- TaNi2Cu [I4/mmm]: DFT-r2SCAN imaginary dielectric function ε$_{2}$ (interband only) at 0.5 eV 50, imaginary dielectric function ε$_{2}$ (interband only) at 0.75 eV 37, imaginary dielectric function ε$_{2}$ (interband only) at 1 eV 27, imaginary dielectric function ε$_{2}$ (interband only) at 1.25 eV 24, imaginary dielectric function ε$_{2}$ (interband only) at 1.5 eV 22, imaginary dielectric function ε$_{2}$ (interband only) at 2 eV 32
- Th2Zn17-type Sm$_{2}$Zn$_{17}$: DFT-r2SCAN imaginary dielectric function ε$_{2}$ (interband only) at 3 eV 23, imaginary dielectric function ε$_{2}$ (interband only) at 5 eV 5.5
- Sc$_{2}$MnCo$_{3}$ intermetallic [No. 194]: DFT-r2SCAN imaginary dielectric function ε$_{2}$ (interband only) at 3 eV 14, imaginary dielectric function ε$_{2}$ (interband only) at 5 eV 8.0
- Ba3Lu2O7 [I4/mmm]: DFT-r2SCAN imaginary dielectric function ε$_{2}$ (interband only) at 3 eV 0.08, imaginary dielectric function ε$_{2}$ (interband only) at 5 eV 0.03
- Cu$_{3}$Ag$_{2}$Zn$_{4}$ intermetallic [No. 12]: DFT-r2SCAN imaginary dielectric function ε$_{2}$ (interband only) at 0.5 eV 38, imaginary dielectric function ε$_{2}$ (interband only) at 0.75 eV 9.7, imaginary dielectric function ε$_{2}$ (interband only) at 1 eV 4.3, imaginary dielectric function ε$_{2}$ (interband only) at 1.25 eV 2.5, imaginary dielectric function ε$_{2}$ (interband only) at 1.5 eV 1.8, imaginary dielectric function ε$_{2}$ (interband only) at 2 eV 5.1
- Zr4InGeN2 [P-6m2]: DFT-r2SCAN imaginary dielectric function ε$_{2}$ (interband only) at 3 eV 14, imaginary dielectric function ε$_{2}$ (interband only) at 5 eV 7.4
- InBi$_{2}$ intermetallic [No. 139]: r2SCAN+rVV10 imaginary dielectric function ε$_{2}$ (interband only) at 3 eV 15, imaginary dielectric function ε$_{2}$ (interband only) at 5 eV 4.5
- ThCd$_{2}$Pb intermetallic [No. 123]: DFT-r2SCAN imaginary dielectric function ε$_{2}$ (interband only) at 3 eV 10, imaginary dielectric function ε$_{2}$ (interband only) at 5 eV 9.5
- barium gold aluminum silicide Ba$_{2}$AuAl$_{6}$Si$_{4}$ [No. 166]: DFT-r2SCAN imaginary dielectric function ε$_{2}$ (interband only) at 0.5 eV 15, imaginary dielectric function ε$_{2}$ (interband only) at 0.75 eV 15, imaginary dielectric function ε$_{2}$ (interband only) at 1 eV 14, imaginary dielectric function ε$_{2}$ (interband only) at 1.25 eV 14, imaginary dielectric function ε$_{2}$ (interband only) at 1.5 eV 12, imaginary dielectric function ε$_{2}$ (interband only) at 2 eV 13
- Ti$_{2}$Ta$_{2}$Mo$_{3}$ intermetallic [No. 12]: DFT-r2SCAN imaginary dielectric function ε$_{2}$ (interband only) at 3 eV 21, imaginary dielectric function ε$_{2}$ (interband only) at 5 eV 17
- YScNiRh [F-43m]: DFT-r2SCAN imaginary dielectric function ε$_{2}$ (interband only) at 0.5 eV 49, imaginary dielectric function ε$_{2}$ (interband only) at 0.75 eV 33, imaginary dielectric function ε$_{2}$ (interband only) at 1 eV 19, imaginary dielectric function ε$_{2}$ (interband only) at 1.25 eV 13, imaginary dielectric function ε$_{2}$ (interband only) at 1.5 eV 9.8, imaginary dielectric function ε$_{2}$ (interband only) at 2 eV 9.3
- OP$_{3}$S$_{4}$Y$_{8}$ [No. 166]: DFT-r2SCAN imaginary dielectric function ε$_{2}$ (interband only) at 0.5 eV 39, imaginary dielectric function ε$_{2}$ (interband only) at 0.75 eV 9.8, imaginary dielectric function ε$_{2}$ (interband only) at 1 eV 7.8, imaginary dielectric function ε$_{2}$ (interband only) at 1.25 eV 4.9, imaginary dielectric function ε$_{2}$ (interband only) at 1.5 eV 3.1, imaginary dielectric function ε$_{2}$ (interband only) at 2 eV 1.6
- calcium magnesium platinum germanide Ca$_{2}$MgPt$_{3}$Ge$_{4}$ [No. 115]: DFT-r2SCAN imaginary dielectric function ε$_{2}$ (interband only) at 0.5 eV 59, imaginary dielectric function ε$_{2}$ (interband only) at 0.75 eV 37, imaginary dielectric function ε$_{2}$ (interband only) at 1 eV 21, imaginary dielectric function ε$_{2}$ (interband only) at 1.25 eV 18, imaginary dielectric function ε$_{2}$ (interband only) at 1.5 eV 15, imaginary dielectric function ε$_{2}$ (interband only) at 2 eV 10
- TiV$_{3}$ intermetallic [No. 225]: DFT-r2SCAN imaginary dielectric function ε$_{2}$ (interband only) at 3 eV 21, imaginary dielectric function ε$_{2}$ (interband only) at 5 eV 7.6
- CSbTiZr [No. 164]: DFT-r2SCAN imaginary dielectric function ε$_{2}$ (interband only) at 0.5 eV 43, imaginary dielectric function ε$_{2}$ (interband only) at 0.75 eV 39, imaginary dielectric function ε$_{2}$ (interband only) at 1 eV 33, imaginary dielectric function ε$_{2}$ (interband only) at 1.25 eV 31, imaginary dielectric function ε$_{2}$ (interband only) at 1.5 eV 28, imaginary dielectric function ε$_{2}$ (interband only) at 2 eV 17
- Li4Au2InAl [P-4m2]: DFT-r2SCAN imaginary dielectric function ε$_{2}$ (interband only) at 3 eV 1.7, imaginary dielectric function ε$_{2}$ (interband only) at 5 eV 6.7
- Rh$_{4}$Ir$_{5}$ intermetallic [No. 71]: DFT-r2SCAN imaginary dielectric function ε$_{2}$ (interband only) at 0.5 eV 137, imaginary dielectric function ε$_{2}$ (interband only) at 0.75 eV 79, imaginary dielectric function ε$_{2}$ (interband only) at 1 eV 55, imaginary dielectric function ε$_{2}$ (interband only) at 1.25 eV 46, imaginary dielectric function ε$_{2}$ (interband only) at 1.5 eV 42, imaginary dielectric function ε$_{2}$ (interband only) at 2 eV 36
- RhCu$_{7}$ intermetallic [No. 225]: DFT-r2SCAN imaginary dielectric function ε$_{2}$ (interband only) at 3 eV 8.5, imaginary dielectric function ε$_{2}$ (interband only) at 5 eV 5.7
- CaCo2BP [I4mm]: DFT-r2SCAN imaginary dielectric function ε$_{2}$ (interband only) at 3 eV 8.4, imaginary dielectric function ε$_{2}$ (interband only) at 5 eV 7.0
- lanthanum nickel zinc silicide La$_{2}$Ni$_{4}$ZnSi$_{3}$ [No. 115]: DFT-r2SCAN imaginary dielectric function ε$_{2}$ (interband only) at 0.5 eV 83, imaginary dielectric function ε$_{2}$ (interband only) at 0.75 eV 41, imaginary dielectric function ε$_{2}$ (interband only) at 1 eV 24, imaginary dielectric function ε$_{2}$ (interband only) at 1.25 eV 19, imaginary dielectric function ε$_{2}$ (interband only) at 1.5 eV 16, imaginary dielectric function ε$_{2}$ (interband only) at 2 eV 17
- Tb2ReB6 [Pbam]: DFT-r2SCAN imaginary dielectric function ε$_{2}$ (interband only) at 3 eV 14, imaginary dielectric function ε$_{2}$ (interband only) at 5 eV 10
- Ca$_{4}$CuGa intermetallic [No. 97]: DFT-r2SCAN imaginary dielectric function ε$_{2}$ (interband only) at 0.5 eV 107, imaginary dielectric function ε$_{2}$ (interband only) at 0.75 eV 36, imaginary dielectric function ε$_{2}$ (interband only) at 1 eV 24, imaginary dielectric function ε$_{2}$ (interband only) at 1.25 eV 18, imaginary dielectric function ε$_{2}$ (interband only) at 1.5 eV 10, imaginary dielectric function ε$_{2}$ (interband only) at 2 eV 7.0
- Sb$_{2}$Si$_{2}$Y$_{5}$ [No. 64]: r2SCAN+rVV10 imaginary dielectric function ε$_{2}$ (interband only) at 3 eV 9.9, imaginary dielectric function ε$_{2}$ (interband only) at 5 eV 9.6
- La2PdPtAl2 [Pmc21]: DFT-r2SCAN imaginary dielectric function ε$_{2}$ (interband only) at 3 eV 12, imaginary dielectric function ε$_{2}$ (interband only) at 5 eV 7.8
- CHfSbZr [No. 164]: DFT-r2SCAN imaginary dielectric function ε$_{2}$ (interband only) at 0.5 eV 35, imaginary dielectric function ε$_{2}$ (interband only) at 0.75 eV 35, imaginary dielectric function ε$_{2}$ (interband only) at 1 eV 27, imaginary dielectric function ε$_{2}$ (interband only) at 1.25 eV 23, imaginary dielectric function ε$_{2}$ (interband only) at 1.5 eV 24, imaginary dielectric function ε$_{2}$ (interband only) at 2 eV 18
- Ba$_{7}$Al$_{13}$ intermetallic [No. 164]: DFT-r2SCAN imaginary dielectric function ε$_{2}$ (interband only) at 0.5 eV 57, imaginary dielectric function ε$_{2}$ (interband only) at 0.75 eV 49, imaginary dielectric function ε$_{2}$ (interband only) at 1 eV 37, imaginary dielectric function ε$_{2}$ (interband only) at 1.25 eV 34, imaginary dielectric function ε$_{2}$ (interband only) at 1.5 eV 25, imaginary dielectric function ε$_{2}$ (interband only) at 2 eV 20
- CaPtIn [P-62m]: DFT-r2SCAN imaginary dielectric function ε$_{2}$ (interband only) at 0.5 eV 77, imaginary dielectric function ε$_{2}$ (interband only) at 0.75 eV 56, imaginary dielectric function ε$_{2}$ (interband only) at 1 eV 33, imaginary dielectric function ε$_{2}$ (interband only) at 1.25 eV 21, imaginary dielectric function ε$_{2}$ (interband only) at 1.5 eV 20, imaginary dielectric function ε$_{2}$ (interband only) at 2 eV 13
- calcium iridium phosphide CaIr$_{3}$P$_{2}$ [No. 12]: DFT-r2SCAN imaginary dielectric function ε$_{2}$ (interband only) at 0.5 eV 26, imaginary dielectric function ε$_{2}$ (interband only) at 0.75 eV 23, imaginary dielectric function ε$_{2}$ (interband only) at 1 eV 20, imaginary dielectric function ε$_{2}$ (interband only) at 1.25 eV 22, imaginary dielectric function ε$_{2}$ (interband only) at 1.5 eV 21, imaginary dielectric function ε$_{2}$ (interband only) at 2 eV 18
- BaMgIn [P4/nmm]: DFT-r2SCAN imaginary dielectric function ε$_{2}$ (interband only) at 3 eV 13, imaginary dielectric function ε$_{2}$ (interband only) at 5 eV 3.1
- Zn$_{3}$InGa$_{3}$ intermetallic [No. 194]: DFT-r2SCAN imaginary dielectric function ε$_{2}$ (interband only) at 0.5 eV 223, imaginary dielectric function ε$_{2}$ (interband only) at 0.75 eV 104, imaginary dielectric function ε$_{2}$ (interband only) at 1 eV 75, imaginary dielectric function ε$_{2}$ (interband only) at 1.25 eV 78, imaginary dielectric function ε$_{2}$ (interband only) at 1.5 eV 59, imaginary dielectric function ε$_{2}$ (interband only) at 2 eV 27
- Mg7In2 [P-31m]: DFT-r2SCAN imaginary dielectric function ε$_{2}$ (interband only) at 3 eV 3.0, imaginary dielectric function ε$_{2}$ (interband only) at 5 eV 0.74
- GeIr$_{4}$La$_{2}$P$_{3}$ [No. 115]: DFT-r2SCAN imaginary dielectric function ε$_{2}$ (interband only) at 3 eV 14, imaginary dielectric function ε$_{2}$ (interband only) at 5 eV 9.3